Computed values

stannite-type Cu₂HgSnSe₄; DFT-PBEsol; lowest zone-center optical phonon frequency (negative if imaginary): 36.16 cm⁻¹
Cu₂CdPbS₂Se₂ in Fmm2; DFT (LDA); DOS within ~0.2 eV of EF: 0.250 states/eV per atom
SrOBr in C2/m; MACE-MPA-0+D3(BJ) (machine-learned potential) (remark: without LO-TO splitting); highest-frequency Γ mode without LO–TO splitting: 954 cm⁻¹
LiNbRhIn in F4̄3m; PBE0; computed bandgap energy: 1.71 eV